Computed values

Formula, Symmetry, System, Functional, Remark, Result
"(Al, F) co-substituted perovskite SrTiO3 (1 Al on Ti sites and 1 F on O sites per 4 formula units)", -, "lowest arrangement found, stress-free, space group P4", r²SCAN+rVV10, not checked against measurements, largest O displacement magnitude u_max from ideal positions 0.16 Å; largest F displacement magnitude u_max from ideal positions 0.06 Å
non-crystalline Ga-Zn oxide of metal composition Ga:Zn = 1:5, -, "O atom (bonded to 4 Zn; 3.57 Å from the defect) (the higher in shift of 2 such) at an O vacancy holding one H (charge -1; as H on metal; the missing O was bonded to 4 Zn; nearest metals Zn at 1.4 Å, Zn at 1.6 Å, Zn at 1.8 Å, Zn at 2.2 Å and Zn at 3.6 Å)", r²SCAN, "not checked against measurements; a learned potential made the glass; metals trap two of the electrons, and in HSE06 such forms are almost never as stable as charge +1; without the cell's charged background, about 0.2 eV higher per unit of positive charge; with the core hole its sign may differ", "initial-state oxygen 1s core-electron binding energy minus its mean value in the film without defects 0.03 eV; O 1s binding energy shift in the initial-state approximation, relative to the same atom without the defect -0.13 eV"
clean (100) surface of TiN, -, "reaction RuCp2 → Ru(C5H5)* + C5H5* (RuCp2 = bis(cyclopentadienyl)ruthenium), 1.16 nm² cell, gas at 10 Pa", transition-state theory on rev-vdW-DF2//r²SCAN+rVV10, this method missed its lab check on sticking probabilities; a structure isn't fully relaxed; with estimated vibrations, base-10 logarithm of the unimolecular rate constant from the adsorbed state in s⁻¹ at 250 °C -7.8
zinc-blende GaAs, F-43m, "Sn on As's site, charge -1", GGA-PBEsol, -, distance between Sn and its 4 nearest Ga neighbours 2.53 Å; k_stretch(Sn–Ga) for the 4 nearest Ga atoms 7.8 eV/Å²
NH2NH on Ir(111) with 1.2 preadsorbed MeCp ligands per nm², -, 1.61 nm² cell, optB88-vdW//rev-vdW-DF2, the same calculation in rev-vdW-DF2 missed its lab check on clean surfaces, ΔE_form (ref. NH3(g) and H2(g)) 0.73 eV
the transition state of the gas-phase oxidative addition Ru(tmm)(CO)2 + SiH2Cl2 → Ru(SiH2Cl)(tmm)Cl(CO)2, -, singlet path; tmm: trimethylenemethane, ωB97X-D3(BJ), -, bond-breaking Si···Cl distance 2.18 Å; Mayer bond order of the breaking Si–Cl bond 0.84; Ru-Si distance (forming bond) 2.77 Å; BO_Mayer(Ru–Si) of the forming bond 0.28; Ru-Cl distance (forming bond) 2.45 Å; BO_Mayer(Ru–Cl) of the forming bond 0.47
a shorted capacitor of tetragonal (P4mm) PbTiO3 (001) between RuO2-ended SrRuO3(001) electrodes, -, "17 cation planes thick, ending in PbO, cubic perovskite SrRuO3 strained to fit the film, abrupt single-domain model, with Sr in place of all the outermost cations at its top interface, polarized toward the top interface", r²SCAN+rVV10, "not checked against measurements; carriers spilled into the film in r2SCAN+rVV10, so barriers and fields reflect a pinned band edge, not the interface", normalized out-of-plane polarization P/P_bulk in the middle of the film 58 %
amorphous SiO2 with 4.1 OH per nm², -, "band of the C-H stretch of CH2 bonded to C and N (the higher in wavenumber of 2 such; one mode per cell) at the reacting site after the step O-H* + Hf(NEtMe)4 → O-Hf(NEtMe)3* + HNEtMe, 1.5 nm² cell", rev-vdW-DF2, "not checked against measurements; one small patch, and a learned potential made the glass; the product may have lower forms", "infrared intensity I⊥ (per cell, field perpendicular to the surface plane) 6.6 km/mol"